Sn4S2OSe3Te2 (space group Pm), +0.8% biaxial strain in the (001) plane by rev-vdW-DF2 => V/N 25.5 Å^3/atom
chalcopyrite CdGeAs2 (space group I-42d), -3.6% biaxial strain in the (100) plane, other dimensions held by r2SCAN meta-GGA => ⟨σ∥⟩ (tension positive) -5.817 GPa
MgSc2GeO6 (space group R3) by r2SCAN meta-GGA (remark: doubtful) => reciprocal of the direction-averaged inverse hole effective mass 2.321 m_0
C12H36Cl12O6S6Tc3 (space group P-1) by r2SCAN meta-GGA => net spin moment 0.12 μB/atom
LaY4ScO9 (space group Cm) by SCAN (remark: doubtful: it includes the strain energy of another functional's geometry) => formation energy per atom -3.86 eV/atom
PbCd2SSe2 (space group Cm), on the lattice of HgCd2SSe2 by TASK => calculated electronic band gap 2.57 eV
Hf8CoPd3 (space group P4/mmm) by r2SCAN meta-GGA => net spin moment 0.00 μB/atom
AgAu4PdSn2 (space group Pm), Pm order with 67% unlike pairs by OFR2 (remark: doubtful: it includes the strain energy of another functional's geometry) => total energy with respect to the Pmm2-ordered phase -0.524 meV/atom